Computed values

At the r2SCAN+rVV10 level, monoclinic Bi2PoTe2 (space group C2/m) shows a formation energy of -0.24 eV/atom.